Compound; Symmetry; Case; Theory; Result
hexagonal ZrTc2; P6_3/mmc, hexagonal; spin-orbit: if heavy; r2SCAN; "ω_log (r2SCAN, with any SOC correction) 13.9 meV; clean-limit London penetration depth (r2SCAN, with any spin-orbit correction) 74 nm; intrinsic coherence length ξ_0 14 nm; superconducting gap variation across the Fermi surface (r2SCAN, SOC-corrected where applicable) 25 %; λ × mean-squared phonon energy from r2SCAN (SOC correction included, if any) 320 meV²"
hexagonal MgZnSn3O8; P6_3mc, hexagonal; -; HSE06; calculated energy band gap 3.73 eV